Compound & Symmetry & Case & Method & Result \\
\hline
Ta3Pd2 & I4/mmm & - & GGA-PBEsol & density of states within about 0.4 eV of the Fermi level 0.727 states/eV per atom \\
cubic BaFeO3 & Pm-3m & germanium-for-iron substitution, 1 in every 7 substituted & r²SCAN & density of states within about 0.4 eV of the Fermi level 0.081 states/eV per atom; spin polarisation near the Fermi level 32.09 %; net spin moment of the cell 24 μB \\